1. face-centered cubic argon, at 3 GPa: r²SCAN+D3(BJ) me* 0.49 m_0; vs measured: Ar (solid, Fm-3m) at ambient pressure: electron mass = 0.5 m_e (from Wannier series of Xe impurity, impurity exciton spectra)
2. ordered Ba0.5Ca0.5TiO3 in Amm2, #38, (010) in-plane biaxial strain of -1.5%: MACE-MPA-0 (machine-learned potential) mean atomic volume 12.4 Å3/atom
3. CoIr2W in Ama2, #40: rMS-RPBEl mean atomic volume 13.4 Å3/atom
4. ScZn2LiO4 in Ama2, #40: MACE-MPA-0 (machine-learned potential) bulk modulus 106 GPa
5. ZnSc2GdN in P4/mmm, #123, at 5 GPa: PBEsol mean density of states in a window of roughly ±0.2 eV centred on EF 0.755 states/eV per atom, spin polarization near the Fermi level -22.61 %, largest local spin magnetic moment μ_spin 6.927 μ_B
6. orthorhombic copper metagermanate in Pmma, #51, [001], [100] shear strain component = +3%: r²SCAN+D3(BJ) magnetic moment 0.20 μB/atom
7. Hf3Ba4O10 in I4/mmm, #139, uniaxial strain ε = -2% along [001]: HSE06 theoretical smallest valence-to-conduction band gap at the same k-point 5.204 eV, E_strain 4.742 meV atom⁻¹, uniaxial stress σ (positive in tension) -4.953 GPa
8. BiTaLi6O8 in Fmm2, #42, uniaxial strain ε = -2% along [010]: evGW0@r²SCAN theoretical band-gap energy 4.93 eV
9. Al4Cu3Ru in P4/mmm, #123: r²SCAN formation energy -0.39 eV/atom
10. Zn2OCl2 in Fddd: HSE06 d_max from Cl to its first coordination shell 2.438 angstrom
11. In4AlP4As in R3m, +1% biaxial strain in the (11-20) plane: r²SCAN hole eff. mass (directional harmonic avg.) 0.195 m_0, E_strain 2.159 meV atom⁻¹, mean biaxial stress (tension positive) 1.384 GPa
12. NiAs-type ZrTe in P63/mmc: LDA mean density of states in a window of roughly ±0.2 eV centred on EF 0.422 states/eV per atom